Simulation summary

BiSb2S5 in P-1; r2SCAN+rVV10; heat of formation -0.32 eV/atom
GaBi2AgO5 in P-1; r2SCAN+rVV10; heat of formation -1.35 eV/atom
VTi5Ca6N12 in Pmm2; DFT (r2SCAN); heat of formation -1.58 eV/atom
LiAlH4 in P21/c; DFT (r2SCAN); heat of formation -0.23 eV/atom; vs experiment: LiAlH4 (monoclinic, P21/c): formation enthalpy = -117 kJ/mol (298.15 K)